Simulation summary

a C dangling bond (backed by three Si, a C adatom on the hollow site) near the interface of SiO2 on the polar faces of 4H-SiC (model 3) (0.4 Å into the amorphous SiO2 from interface 1, the Si face, (0001), of 4H-SiC against SiO2) was studied in DFT-r2SCAN (remark: one site in one model; the same calculation in HSE06 missed its lab check), where its (0/-1) charge transition level above the VBM of 4H-SiC equals 1.71 eV.
Within HISS, an O vacancy near the interface of Al2O3 on 4H-SiC(0001) (4.3 Å into the amorphous Al2O3 from interface 2, the C face, (000-1), of 4H-SiC against Al2O3, at a site bonded to 3 Al) (remark: one site in one model; a metastable level in HSE06; not converged with the cell's size; a lower structure may be missing; the same calculation in HSE06 missed its lab check) is found to have a (+2/+1) charge transition level above the VBM of 4H-SiC of 1.95 eV.